Compound	Space group	Functional	C11 [GPa]	C12 [GPa]	C13 [GPa]	C22 [GPa]	C23 [GPa]	C33 [GPa]
FePd6Cu5	Cmmm	r²SCAN	285	75.2	165	288	164	198